First-principles data

At the r²SCAN+rVV10 level, tetragonal (P42/nmc) HfO2 with Ce on 12.5% of the cation sites (clamped to the polar phase's (001) plane at -2% biaxial strain, in its own lowest orientation, one quasi-random Hf28Ce4O64 cell) (remark: the tetragonal cell is distorted, and is tetragonal only on average) shows a mean Bader charge of Ce of 2.41 e, a mean Bader charge of Hf of 2.73 e and a mean Bader charge of O of -1.34 e.